Computed values

formula, system, functional, remark, result
amorphous InGaZnO4, "O atom (bonded to 2 In, 1 Ga and 1 Zn at 1.98 to 2.15 Å), defect-free, quenched sample 1", r²SCAN with semicore states, such values missed their lab check; a learned potential made the glass, ¹⁷O quadrupole coupling C_Q (eQV_zz/h) 1.77 MHz
amorphous ternary oxide containing indium and gallium in a mole ratio of 3 to 1, "O atom (bonded to 2 In and 1 Ga; to 3 In and 1 Ga without the defect; 2.69 Å from the defect) at interstitial H (charge -1; as H on metal; nearest metals In at 1.8 Å, In at 1.9 Å, Ga at 3.1 Å, In at 3.2 Å and In at 3.4 Å)", LAK on r²SCAN geometries, such values missed their lab check; a learned potential made the glass; usually not the lowest form at this charge; includes a lasting rearrangement of the glass, ¹⁷O quadrupole coupling C_Q (eQV_zz/h) -3.91 MHz
a-InGaZnO (In:Ga:Zn = 2:1:3), "O atom (bonded to 1 In, 1 Ga and 2 Zn; to 2 In and 2 Zn without the defect; 2.74 Å from the defect) at an O vacancy holding one H (charge +1; as H on metal; the missing O was bonded to 1 In and 2 Zn; nearest metals Zn at 2.0 Å, Zn at 2.2 Å, In at 2.5 Å, Zn at 3.0 Å and In at 3.1 Å)", r2SCAN, such values missed their lab check; a learned potential made the glass, ¹⁷O quadrupole coupling C_Q (eQV_zz/h) -2.36 MHz; asymmetry parameter η of the electric field gradient tensor 0.36
a-InGaZnO (In:Ga:Zn = 3:2:1), "O atom (bonded to 1 In, 1 Ga and 2 Zn; 2.38 Å from the defect) at interstitial H (charge -1; as H on metal; nearest metals Zn at 1.8 Å, In at 1.9 Å, Ga at 2.9 Å, Zn at 3.1 Å and In at 3.1 Å)", HSE06 on r²SCAN geometries, such values missed their lab check; a learned potential made the glass; usually not the lowest form at this charge, ¹⁷O quadrupole coupling C_Q (eQV_zz/h) -3.06 MHz
a-InGaZnO (In:Ga:Zn = 1:3:6), "O atom (bonded to 1 Ga and 2 Zn; 2.69 Å from the defect) at an O vacancy holding one H (charge -1; as H on metal; the missing O was bonded to 2 Ga and 2 Zn; nearest metals Ga at 1.3 Å, Zn at 1.8 Å, Zn at 2.0 Å, Zn at 3.1 Å and Ga at 3.6 Å)", r2SCAN, "such values missed their lab check; a learned potential made the glass; metals trap two of the electrons, and in HSE06 such forms are almost never as stable as charge +1; includes a lasting rearrangement of the glass", ¹⁷O quadrupole coupling C_Q (eQV_zz/h) 5.59 MHz; asymmetry parameter η of the electric field gradient tensor 0.48
a-InGaZnO (In:Ga:Zn = 4:2:3), "O atom (bonded to 2 In and 1 Zn at 1.89 to 2.09 Å), defect-free, quenched sample 2", r²SCAN with semicore states, such values missed their lab check; a learned potential made the glass, ¹⁷O quadrupole coupling C_Q (eQV_zz/h) 4.09 MHz
a-InGaZnO (In:Ga:Zn = 2:1:1), "O atom (bonded to 2 In and 1 Ga; 3.11 Å from the defect) at interstitial H (charge +1; as a hydroxyl; nearest metals In at 2.5 Å, Ga at 2.7 Å, In at 2.7 Å, In at 2.8 Å and In at 3.1 Å)", r2SCAN, such values missed their lab check; a learned potential made the glass, ¹⁷O quadrupole coupling C_Q (eQV_zz/h) 4.29 MHz; asymmetry parameter η of the electric field gradient tensor 0.41
amorphous In2O3, "O atom (bonded to 4 In at 2.05 to 2.30 Å), defect-free, quenched sample 1", r2SCAN, such values missed their lab check; a learned potential made the glass, ¹⁷O quadrupole coupling C_Q (eQV_zz/h) 2.20 MHz; asymmetry parameter η of the electric field gradient tensor 0.69